Calculations on gaseous SiF3Cl (name: chlorotrifluorosilane) with PBE0-D3(BJ)//ωB97X-D3(BJ) yield a first vertical ionization energy of 13.17 eV and an adiabatic IP of 12.53 eV.

With ωB97M-V//ωB97X-D3(BJ), we obtain for gaseous Ta(NMe2)3 (name: tris(dimethylamido)tantalum) (remark: not checked against measurements) a first vertical ionization energy of 5.08 eV and an adiabatic IP of 4.99 eV.